gas-phase dissociative electron attachment e⁻ + InMe3 → InMe2 + CH3⁻; ωB97M-V//ωB97X-D3(BJ) (remark: not checked against measurements); thermodynamic threshold energy at 0 K 2.68 eV
N2 adsorbed on bare RuAl(110), coverage 1.00 per nm², intact; RPBE; min. d(N–Ru), adsorbate N to surface Ru 1.98 Å
Co(0001) surface reaction step CoCl2(s) + BH2(s) → CoCl(s) + BH2Cl(s), with (s) denoting an adsorbed surface species; harmonic transition-state theory on r²SCAN+rVV10//rev-vdW-DF2 (remark: the same calculation in rev-vdW-DF2 missed its lab check on barriers; the saddle is only one stage's, and another may be higher; DFT didn't follow the whole path); common logarithm of the rate constant of the forward reaction in s⁻¹ per site, at 200 °C and unit coverages 8.3; common logarithm of the rate constant of the forward reaction in s⁻¹ per site, at 300 °C and unit coverages 9.0; common logarithm of the rate constant of the forward reaction in s⁻¹ per site, at 400 °C and unit coverages 9.4; lg(k_rev/s⁻¹) at 300 °C, site-normalised, unit coverages 10.3
amorphous In-Zn oxide (In:Zn = 1:1), Zn atom (neighbours O at 1.87, 1.96, 2.05 and 2.17 Å; nearest metal Zn at 2.96 Å), defect-free, quenched sample 4; HSE06 ΔSCF on r²SCAN geometries (remark: not checked against measurements; a learned potential made the glass); XPS chemical shift ΔE_b of the Zn 2p level relative to its mean in the defect-free film -0.14 eV
bare W(110), reaction Hthd → C11H19O2* + H* (in which further bonds part too; Hthd = 2,2,6,6-tetramethyl-3,5-heptanedione (enol)), 1.48 nm² cell, gas at 10 Pa; transition-state theory on rev-vdW-DF2//r²SCAN+rVV10 (remark: this method missed its lab check on sticking probabilities; other bonds change too); log10 of net reaction events per site per second at 150 °C, disregarding competing reactions 4.3; log10 of net reaction events per site per second at 250 °C, disregarding competing reactions 4.2; log10 of net reaction events per site per second at 350 °C, disregarding competing reactions 4.2; log10 of net reaction events per site per second at 450 °C, disregarding competing reactions 4.2
non-crystalline In–Ga–Zn oxide with [In]:[Ga]:[Zn] = 2:1:2, O atom (bonded to 3 In and 1 Zn; 2.83 Å from the defect) at an O vacancy (charge 0; the missing O was bonded to 2 In and 2 Zn; nearest metals Zn at 1.8 Å, In at 1.9 Å, Zn at 2.2 Å, In at 2.5 Å and In at 2.9 Å); r²SCAN (remark: not checked against measurements; a learned potential made the glass; it may ionize in a larger cell; with the core hole its sign may differ); O 1s binding energy shift in the initial-state approximation, relative to the O mean in the pristine film 0.21 eV; O 1s binding energy shift without final-state effects, relative to the same atom in the absence of the defect 0.26 eV
hydroxylated m-HfO2(-111) slab with 2.3 singly coordinated and 2.3 bridge-bonded OH groups per nm² of surface, surface Hf atom (bonded to 6 O, and to S of the adsorbate; 1.8 Å below the adsorbate-free surface's top heavy atom) beside intact adsorbed MeSH, areal coverage of 0.76 per square nanometer; r²SCAN ΔSCF on r²SCAN+rVV10 geometries (remark: its lab check passed, but had no case like this; its calibration, in a metal, may not carry over; less sure for a transition metal in a compound); Hf 4f7/2 XPS binding energy referred to the vacuum level of the surface before adsorption and calibrated to a single measured peak 21.44 eV
interstitial H in amorphous InGaZnO4 of low density (5.53 g/cm³), 168-atom sample no. 5; HSE06 (relaxed in HSE06) + transition-state theory with r²SCAN prefactors (remark: a learned potential made the glass; the activation energy is too high, to judge by measurements); common logarithm of the defect's diffusion coefficient in cm² s⁻¹, charge state +1, 100 °C -21.5; common logarithm of the defect's diffusion coefficient in cm² s⁻¹, charge state +1, 200 °C -17.3; common logarithm of the defect's diffusion coefficient in cm² s⁻¹, charge state +1, 300 °C -14.6; common logarithm of the defect's diffusion coefficient in cm² s⁻¹, charge state +1, 400 °C -12.7
amorphous In-Ga-Zn oxide (In:Ga:Zn = 2:1:1), O atom (bonded to 2 In, 1 Ga and 1 Zn at 1.85 to 2.31 Å), defect-free, quenched sample 4; HSE06 on r²SCAN geometries (remark: such values missed their lab check; a learned potential made the glass; the sign means little, as η is near 1); NQCC C_Q for ¹⁷O -2.25 MHz
clean NiAl(110) surface, reaction RuCp2 → Ru(C5H5)* + C5H5* (RuCp2 = bis(cyclopentadienyl)ruthenium), 0.92 nm² surface unit cell, gas-phase pressure of 10 Pa; transition-state theory on r²SCAN+rVV10 (remark: this method missed its lab check on sticking probabilities; a higher saddle may lie on the way; a lower path may exist; other bonds change too; the saddle covers only part of the step; with estimated vibrations); log10 A (s⁻¹), reaction from the adsorbed state, 250 °C 12.6; log10 of the surface reaction rate constant relative to the adsorbed state, k in s⁻¹, T = 250 °C -1.7
one In atom on free-standing monolayer h-BN with a four-atom hole (one B and its three neighbours); r²SCAN+rVV10 (remark: this method missed its lab check); E_bind at the most favourable binding site, free-atom reference, positive when bound 1.19 eV; transition-state energy for penetration relative to the free atom 1.50 eV; relative energy of the deepest site (zero: In atom in its bulk) 1.45 eV; energy at the through-sheet saddle point with respect to bulk indium 4.15 eV; energy of the lowest-energy site referenced to the adatom on the pristine sheet -0.87 eV; energy of the penetration transition state referenced to the adatom on the pristine sheet 1.82 eV
gaseous Rh(SiH2Cl)(EtCp)Cl; ωB97X-D3(BJ); electric dipole magnitude 5.83 D
AlN(0001) with 0.75 ML NH2 and 0.25 ML NH3 together capping every top Al atom, surface Al atom (bonded to 3 N, and to F of the adsorbate; 1.9 Å below the adsorbate-free surface's top heavy atom) beside reacted HF (split into F (on Al) and H (on N)), areal coverage of 1.00 per square nanometer; r²SCAN ΔSCF on r²SCAN+rVV10 geometries (remark: its lab check passed, but had no case like this; the slab has an unscreened polarization field; the slab's own field lowers the top's lines by roughly 0.55 eV against the substrate's; its calibration, in a metal, may not carry over; other products may be lower); Al 2p3/2 XPS binding energy referred to the vacuum level of the surface before adsorption and calibrated to a single measured peak 77.46 eV
silicon-I, substitutional S, defect charge +1, spin moment 1 μ_B, 1×10²⁰ defects per cm³, phonon-electron scattering not included; HSE06 (partly with r²SCAN force constants) + T-matrix and Boltzmann transport (remark: the same calculation in r2SCAN missed its lab check on dopants that give free carriers; leaves out scattering by the defect's spin or reorientation; from a small supercell, whose images affect the defect strongly); lattice thermal conductivity suppression (1 − κ_L/κ_L,0) at 300 K 63 %; extra thermal resistivity at T = 300 K 9.7 m K/kW
tungsten disilicide [#139], vacancy-mediated migration of Au, on the W sublattice, in a pair with one W vacancy; PBEsol on r²SCAN geometries (remark: not checked against measurements; an upper bound; activation energies built on it missed their lab check); migration barrier within the (001) plane 6.79 eV; upper limit on the migration energy for diffusion in all three dimensions 7.86 eV; peak energy of the highest impurity–vacancy exchange step, measured from the most strongly bound impurity–vacancy pair 2.23 eV
Cu_2 on single-layer WS2, most stable of the structures adsorbed flat; r²SCAN+rVV10; smallest Cu-Cu separation within the cluster 2.31 Å; nearest-neighbor distance to a surface S atom 2.30 Å; net Bader charge of the cluster 0.44 e; net spin magnetization of the cluster by Hirshfeld partitioning 0.0 μB; E_adh, frozen free-cluster reference (positive = bound) 1.49 eV
Cl at the coincidence interface of Rh(111) with Ti-terminated TiN(111), one solute atom per 1.00 nm², matched at 16:13 surface cells, rotated by 13.9°, TiN strained by -0.4% and -0.4%; GGA-PBEsol (remark: the same calculation in r2SCAN missed its lab check; an idealized interface, with no sites tried inside the TiN; the conductor would break within itself first); Rice-Wang embrittlement energy per solute atom, signed negative for embrittlers and positive for cohesion enhancers, solute ending up on the Rh fracture surface -4.02 eV
gas-phase reaction HF + cyclo[OSiH2OSiH2OSiH2] → HOSiH2OSiH2OSiH2F, second reactant: a molecular model of a siloxane ring of three Si; surface modeled: silica; ωB97X-D3(BJ); ΔS_r(T = 298 K, P = 1 bar) -98.3 J/(mol K); zero-point vibrational energy contribution to the heat of reaction 8.0 kJ/mol
the gas-phase dissociative electron attachment e⁻ + C4H2 → CHCC⁻ + CH, parent molecule: butadiyne; CCSD(T)//ωB97X-D3(BJ) (remark: not checked against measurements; a ground state's spin is unsure); thermodynamic threshold energy at 0 K 6.88 eV
elementary step HCHO* + * → HCO* + H* on NbSi2(10-12) with Si termination; r²SCAN+rVV10//rev-vdW-DF2 (remark: not checked against measurements; the surface itself rearranges); surface reaction energy ΔE, each adsorbate in its own cell 0.25 eV
silanol-terminated SiO2 (α-cristobalite, (101) face) with 4.9 single ≡Si–OH sites per nm², Si atom (in C5H13OSi; bonded to O and 2 C, and to O of the surface) of the adsorbed product of the step O-SiMe2(NMe2)* + iPrOH → O-SiMe2(OiPr)* + HNMe2 (earlier: SiMe2(NMe2)2 binds at O-H and loses NMe2 as HNMe2), areal coverage of 0.61 per square nanometer; PBEsol ΔSCF on r²SCAN+rVV10 geometries (remark: not checked against measurements; the product may have lower forms); Si 2p3/2 core-level shift (CLS) referenced to Si with 2 N and 2 C bonded neighbours in an isolated SiMe2(NMe2)2 molecule 1.56 eV
reaction Ru(acac)2(CO)2* → Ru(acac)2(CO)* + CO* on Ru(0001) precovered with 1.9 acac per nm², 1.59 nm² cell, acac: acetylacetonate; rev-vdW-DF2 (remark: this method missed its lab check on clean surfaces' barriers; the saddle has no imaginary mode on a rigid slab; any barrier to entering the layer is left out); E_TS relative to the gas-phase reactant -1.62 eV
Pb2ZrTiO6 [R3m], interstitial Al; DD-RSH-CAM (remark: a lower state may be missing; this method missed its lab check); E(3+/2+) - E_VBM 3.28 eV; E_CBM - E(3+/2+) 1.10 eV
gas-phase dissociation Ta(NtBu)(NEtMe)⁺ (rearranged) → Ta(NEtMe) + NtBu⁺ (rearranged); ωB97M-V//ωB97X-D3(BJ) (remark: not checked against measurements); D(0 K) 5.94 eV